According to PBEsol, the band of the O-H stretch of OH bonded to Si (2 modes per cell) at the reacting site before the step O-H* + SiCl4 → O-SiCl3* + HCl on a-SiO2 terminated by OH at an areal density of 4.1 nm⁻² (slab model with a cell area of 1.5 nm²) (remark: not checked against measurements; one small patch, and a learned potential made the glass; rough, from few k-points) has an IR intensity per cell summed over both in-plane directions of 160 km/mol.